Simulation summary

## B-niobium pentoxide (C2/c), tungsten-for-niobium substitution, at the chemical potential limit most favorable to the defect
r2SCAN with HSE06 band edges results
remark: further charges may be stable
formation energy with Fermi level in mid gap: -1.03 eV

## MgOs3B4 (magnesium osmium boride) (Cmcm), free holes
r2SCAN+SOC results
remark: The undoped crystal's own electrons and holes change the coefficient by 10 μV/K or more up to 10²¹ per cm³ at 300 K, up to 10²¹ at 600 K and up to 10²¹ at 900 K, and the second set's often at heavier doping and lower temperature too. Those values, of which some even have their sign reversed, hang on the overlap, and on giving electrons and holes the same relaxation time. r2SCAN can close a real gap. HSE06 gives these bands no gap
Seebeck coefficient at 900 K (doping 1e+18 per cm³): 1 μV/K
Seebeck coefficient at 900 K (doping 1e+19 per cm³): 1 μV/K
Seebeck coefficient at 900 K (doping 1e+21 per cm³): -3 μV/K

## Cmc21 Ge2ON2(010) on Fm-3m PbSe(100)
r2SCAN+rVV10 with HSE06 band edges results
remark: this method missed its lab check
conduction offset (film less substrate): 2.23 eV

## intermetallic CoRh4Ir4 (I4/mmm), 193Ir Mössbauer effect
DFT-r2SCAN results
quadrupole splitting (Ir): -0.82 mm/s
field gradient Vzz (Ir): -5.25 ×10²¹ V/m²
field gradient's asymmetry (Ir): 0.27